DFT-r2SCAN gives Ru2HfIn [P4/mmm] a Fermi-level density of states g(EF) in the presence of SOC of 0.51 per eV per atom. DFT-r2SCAN predicts that Ca5Li4Pt4 [I4/m, #87] has a Fermi-level density of states g(EF) in the presence of SOC of 0.41 per eV per atom and a cohesive energy per atom with spin-orbit coupling (SOC) of 3.52 eV atom⁻¹. DFT-r2SCAN gives AlAuNiZr [P-3m1, #164] a Fermi-level density of states g(EF) in the presence of SOC of 0.48 per eV per atom. DFT-r2SCAN predicts that Al4Co3Ir [P4/mmm, #123] has a Fermi-level density of states g(EF) in the presence of SOC of 0.23 per eV per atom and a cohesive energy per atom with spin-orbit coupling (SOC) of 4.99 eV atom⁻¹. DFT-r2SCAN gives HfScZn2 [P4/mmm, #123] a Fermi-level density of states g(EF) in the presence of SOC of 0.69 per eV per atom and a cohesive energy per atom with spin-orbit coupling (SOC) of 3.55 eV atom⁻¹. DFT-r2SCAN predicts that Sr3InSn3 [C2/m] has a Fermi-level density of states g(EF) in the presence of SOC of 0.29 per eV per atom. DFT-r2SCAN predicts that Mg3Pd12Sb [P4/mmm, #123] has a Fermi-level density of states g(EF) in the presence of SOC of 0.75 per eV per atom. DFT-r2SCAN gives PtCuAu [I4mm] a Fermi-level density of states g(EF) in the presence of SOC of 0.42 per eV per atom. DFT-r2SCAN gives Ir2NiZn8 [Immm, #71] a Fermi-level density of states g(EF) in the presence of SOC of 0.30 per eV per atom and a cohesive energy per atom with spin-orbit coupling (SOC) of 2.83 eV atom⁻¹. DFT-r2SCAN gives WPdB [Cmcm] a Fermi-level density of states g(EF) in the presence of SOC of 0.35 per eV per atom. DFT-r2SCAN predicts that MnPt6Rh5 [Immm, #71] has a Fermi-level density of states g(EF) in the presence of SOC of 1.22 per eV per atom and a cohesive energy per atom with spin-orbit coupling (SOC) of 5.19 eV atom⁻¹. DFT-r2SCAN gives Ta2Te4Ti [C2/m, #12] a Fermi-level density of states g(EF) in the presence of SOC of 0.33 per eV per atom. DFT-r2SCAN predicts that Eu2Pt4AlSi3 [P-4m2] has a Fermi-level density of states g(EF) in the presence of SOC of 0.96 per eV per atom. DFT-r2SCAN gives Al4Hf3Zn2 [C2/m, #12] a Fermi-level density of states g(EF) in the presence of SOC of 0.25 per eV per atom and a cohesive energy per atom with spin-orbit coupling (SOC) of 4.36 eV atom⁻¹. DFT-r2SCAN gives GaMn2W [Fm-3m, #225] a Fermi-level density of states g(EF) in the presence of SOC of 0.41 per eV per atom. DFT-r2SCAN gives CaIrSr2 [Pnma, #62] a Fermi-level density of states g(EF) in the presence of SOC of 0.46 per eV per atom. DFT-r2SCAN predicts that Au2LiZn2 [C2/m, #12] has a Fermi-level density of states g(EF) in the presence of SOC of 0.25 per eV per atom. DFT-r2SCAN gives Y2AlSn2 [P4/mbm] a Fermi-level density of states g(EF) in the presence of SOC of 0.52 per eV per atom. DFT-r2SCAN predicts that LaY2Pt2AgIn3 [Amm2] has a Fermi-level density of states g(EF) in the presence of SOC of 0.46 per eV per atom. DFT-r2SCAN gives Ba3Ho2O9Os [P-3m1, #164] (remark: 4f levels left out) a Fermi-level density of states g(EF) in the presence of SOC of 0.19 per eV per atom. DFT-r2SCAN gives HfTiTaNb [P4mm] a Fermi-level density of states g(EF) in the presence of SOC of 1.15 per eV per atom and a cohesive energy per atom with spin-orbit coupling (SOC) of 6.08 eV atom⁻¹. DFT-r2SCAN gives Al4AuBa2In3 [P-4m2, #115] a Fermi-level density of states g(EF) in the presence of SOC of 0.33 per eV per atom. DFT-r2SCAN gives Hf2MgPt3 [Imma, #74] a Fermi-level density of states g(EF) in the presence of SOC of 0.55 per eV per atom and a cohesive energy per atom with spin-orbit coupling (SOC) of 5.89 eV atom⁻¹. r²SCAN+rVV10 predicts that SiBiP [Cc] has a Fermi-level density of states g(EF) in the presence of SOC of 0.16 per eV per atom. DFT-r2SCAN gives IrLaMg2 [Cmcm, #63] a Fermi-level density of states g(EF) in the presence of SOC of 0.70 per eV per atom and a cohesive energy per atom with spin-orbit coupling (SOC) of 3.90 eV atom⁻¹. DFT-r2SCAN gives orthorhombic osmium diboride [Pmmn, #59] a Fermi-level density of states g(EF) in the presence of SOC of 0.18 per eV per atom and a cohesive energy per atom with spin-orbit coupling (SOC) of 6.94 eV atom⁻¹. DFT-r2SCAN gives Ag2BiNaO4 [P4/nmm, #129] a Fermi-level density of states g(EF) in the presence of SOC of 0.24 per eV per atom. DFT-r2SCAN gives CuPt3Zn6 [P21/m, #11] a Fermi-level density of states g(EF) in the presence of SOC of 0.28 per eV per atom and a cohesive energy per atom with spin-orbit coupling (SOC) of 3.21 eV atom⁻¹. DFT-r2SCAN gives Pt5Ru [P4/mmm, #123] a Fermi-level density of states g(EF) in the presence of SOC of 1.27 per eV per atom and a cohesive energy per atom with spin-orbit coupling (SOC) of 5.31 eV atom⁻¹. DFT-r2SCAN gives AsLi3Pt2 [I41/amd, #141] a Fermi-level density of states g(EF) in the presence of SOC of 0.25 per eV per atom. r²SCAN+rVV10 gives MnTe8Ti4 [C2/m, #12] a Fermi-level density of states g(EF) in the presence of SOC of 0.48 per eV per atom. DFT-r2SCAN predicts that Al3Ti4W [P4/mmm, #123] has a Fermi-level density of states g(EF) in the presence of SOC of 0.82 per eV per atom and a cohesive energy per atom with spin-orbit coupling (SOC) of 4.95 eV atom⁻¹.